| crystal | space group | system | theory | result |
|---|---|---|---|---|
| NbMoN2 | P3m1 | at 12 GPa | LAK | density of states within about 0.2 eV of the Fermi level 0.581 states/eV per atom; mean Fermi velocity 3.158 10⁵ m/s |
| Ge2SiC | Pmm2 | - | PBE | density of states within about 0.2 eV of the Fermi level 0.150 states/eV per atom |